Compound, Space group, System, Theory, Result
rhombohedral SiGe, R3̄m, "Mg substituting for Ge (Mg_Ge), substituted fraction x = 1/14", r2SCAN meta-GGA, lattice parameter a 3.918 Å; c-axis lattice parameter 19.57 Å; average distance from the dopant site to its 4 nearest neighbors 2.550 Å; relative change in volume per atom 1.390 %
trigonal In₂AsSb, P3m1, -, DFT (PBEsol), lattice parameter a 4.446 Å; c-axis lattice parameter 7.323 Å; theoretical density 5.646 g cm⁻³; ⟨d_NN⟩ 2.687 Å; mean bond length at the Sb site for 4-fold coordination 2.786 Å